Calculated properties

crystal & system & method & Sn charge in Knizia's intrinsic atomic orbital scheme [e] & net IAO charge of the citrate ligand [e] & mean q_IAO per OH ligand [e] & aqua ligand charge (IAO) [e] & intrinsic atomic orbital (IAO) charge of the most positive hydrogen [e] \\
\hline
aqueous-phase [Sn(C6H5O7)(OH)2(H2O)]− & octahedral, singlet, ligand bound by 1 alcohol O and 2 carboxyl O, protonated at carboxyl O; ligand, in any protonation state: citrate & ωB97M-V/SMD//B3LYP-D4 with no outer waters & 1.96 & -2.04 & -0.55 & 0.19 & 0.445 \\